Calculated properties

anatase TiO2 in I41/amd, Al on Ti's site next to interstitial H, charge 0, C1 symmetry, local vibrational mode: the highest of 2, mainly a stretch of O-H; r2SCAN; share of the mode's kinetic energy (on the defect's H): 0.94; share of the mode's kinetic energy (on an O 0.98 Å from the defect's H): 0.06; angle of the motion from the c axis (for the defect's H): 82 degrees
zinc blende SiGe in F-43m, #216, interstitial H neighboring a Si vacancy, an ordered alloy, charge 0, Cs symmetry, local vibrational mode: the highest of 3, mainly a stretch of Ge-H; r2SCAN; share of the mode's kinetic energy (on the defect's H): 0.99; angle of the motion from a ⟨111⟩ direction (for the defect's H): 2 degrees
HfSiO4 in I4_1/amd, #141, interstitial H neighboring N substituting for O, charge 0, C1 symmetry, local vibrational mode: the 2nd highest of 3, a bend or wag of H across its bond to N; r2SCAN (remark: may lie within the host's longitudinal optical band); share of the mode's kinetic energy (on the defect's H): 0.77; share of the mode's kinetic energy (on the defect's N): 0.14; share of the mode's kinetic energy (on a Si 1.70 Å from the defect's N): 0.03; angle of the motion from the c axis (for the defect's H): 64 degrees
wurtzite GaN in P6_3mc, #186, interstitial H neighboring Ca substituting for Ga, charge 0, Cs symmetry, local vibrational mode: the 2nd highest of 4, a bend or wag of H across its bond to N; r2SCAN; share of the mode's kinetic energy (on the defect's H): 0.97; angle of the motion from the c axis (for the defect's H): 20 degrees
diamond cubic Si in Fd-3m, #227, interstitial N neighboring C at a substitutional site, charge -1, Cs symmetry, local vibrational mode: the highest of 5, an asymmetric Si-N-Si stretch; r2SCAN; share of the mode's kinetic energy (on the defect's N): 0.81; share of the mode's kinetic energy (on a Si 1.63 Å from the defect's N): 0.10; share of the mode's kinetic energy (on a Si 1.65 Å from the defect's N): 0.09; angle of the motion from a ⟨111⟩ direction (for the defect's N): 6 degrees
beta-Si3N4 in P6_3/m, #176, P substituting for Si neighboring C substituting for Si, charge -1, C1 symmetry, local vibrational mode: the 4th highest of 5, in a phonon gap; r2SCAN; share of the mode's kinetic energy (on a nearby N): 0.03; share of the mode's kinetic energy (on the defect's C): 0.02
cubic Y2O3 in Ia-3, #206, Si substituting for Y, charge +1, C2 symmetry, local vibrational mode: the 4th highest of 4; r2SCAN; share of the mode's kinetic energy (on an O 1.69 Å from the defect's Si, the highest in share of 4 such): 0.34; share of the mode's kinetic energy (on an O 1.69 Å from the defect's Si, the 2nd highest in share of 4 such): 0.33; share of the mode's kinetic energy (on the defect's Si): 0.11; share of the mode's kinetic energy (on an O 1.69 Å from the defect's Si, the 3rd highest in share of 4 such): 0.09; share of the mode's kinetic energy (on an O 1.69 Å from the defect's Si, the 4th highest in share of 4 such): 0.09
alpha-Al2O3 in R-3c, #167, O interstitial neighboring an O interstitial, charge 0, C2 symmetry, local vibrational mode: the highest of 4 found about its light atoms; r2SCAN (remark: the structure may be metastable in r2SCAN); share of the mode's kinetic energy (on the other of the defect's two O): 0.31; share of the mode's kinetic energy (on an O 1.37 Å from the defect's O, the higher in share of 2 such): 0.30; share of the mode's kinetic energy (on one of the defect's two O): 0.18; share of the mode's kinetic energy (on an O 1.37 Å from the defect's O, the lower in share of 2 such): 0.18; angle of the motion from the c axis (for the other of the defect's two O): 21 degrees